r2SCAN meta-GGA run on In3Al2N4Sb (space group R3m) finished: density = 5.758 g/cm³, mean distance to the nearest neighbour = 2.115 Å, lattice constant a = 3.531 Å, lattice constant c = 46.15 Å, mean distance from the N site to its 4 nearest neighbours = 2.137 Å
r2SCAN meta-GGA run on AuCaP (space group No. 187) finished: density = 7.120 g/cm³, mean distance to the nearest neighbour = 2.679 Å, lattice constant a = 4.246 Å, lattice constant c = 12.01 Å, mean distance from the Ca site to its 12 nearest neighbours = 3.165 Å
r2SCAN meta-GGA run on W8Cu (space group No. 139) finished: density = 18.14 g/cm³, mean distance to the nearest neighbour = 2.714 Å, lattice constant a = 9.415 Å, lattice constant c = 3.170 Å, mean distance from the Cu site to its 8 nearest neighbours = 2.723 Å
r2SCAN meta-GGA run on NaLi2CrF6 (space group R-3) finished: density = 3.088 g/cm³, mean distance to the nearest neighbour = 1.926 Å, lattice constant a = 5.214 Å, lattice constant c = 13.90 Å, mean distance from the Cr site to its 6 nearest neighbours = 1.916 Å
GGA-PBEsol run on In2Lu (space group No. 191) finished: density = 9.546 g/cm³, mean distance to the nearest neighbour = 3.004 Å, lattice constant a = 4.945 Å, lattice constant c = 3.323 Å, mean distance from the Lu site to its 14 nearest neighbours = 3.306 Å
r2SCAN+D3(BJ) run on C10H4Bi2S2 (space group P21/c) finished: density = 3.946 g/cm³, mean distance to the nearest neighbour = 1.384 Å, lattice constant a = 3.523 Å, lattice constant b = 8.962 Å, lattice constant c = 16.29 Å, β of the conventional cell = 97.08 °
r2SCAN meta-GGA run on PdCo2Ti3Si3 (space group No. 8) finished: density = 5.680 g/cm³, mean distance to the nearest neighbour = 2.372 Å, lattice constant a = 13.03 Å, lattice constant b = 3.855 Å, lattice constant c = 5.353 Å, β of the conventional cell = 100.5 °
r2SCAN meta-GGA run on Ti4FeCu3 (space group P4/mmm) (remark: doubtful) finished: density = 6.448 g/cm³, mean distance to the nearest neighbour = 2.621 Å, lattice constant a = 3.039 Å, lattice constant c = 12.21 Å, mean distance from the Ti site to its first shell of neighbours = 2.743 Å
GGA-PBEsol run on USb (space group No. 225) finished: density = 10.57 g/cm³, mean distance to the nearest neighbour = 3.046 Å, lattice constant a = 6.091 Å, mean distance from the Sb site to its 6 nearest neighbours = 3.046 Å; vs experiment: density 9.98 g/cm³ (NaCl type), a = 6.203 Å (face-centred cubic)
GGA-PBEsol run on BiSn2Au (space group No. 166) finished: density = 9.853 g/cm³, mean distance to the nearest neighbour = 2.879 Å, lattice constant a = 3.525 Å, lattice constant c = 30.23 Å, shortest distance from Au to another atom = 2.800 Å
GGA-PBEsol run on GaAlPt2Ir2Ca4 (space group No. 5) finished: density = 8.433 g/cm³, mean distance to the nearest neighbour = 2.697 Å, lattice constant a = 9.725 Å, lattice constant b = 5.678 Å, lattice constant c = 8.090 Å, β of the conventional cell = 114.6 °
GGA-PBEsol run on LuCa3NP2 (space group No. 71) finished: density = 4.173 g/cm³, mean distance to the nearest neighbour = 2.500 Å, lattice constant a = 4.487 Å, lattice constant b = 4.491 Å, lattice constant c = 14.66 Å, mean distance from the Lu site to its 2 nearest neighbours = 2.244 Å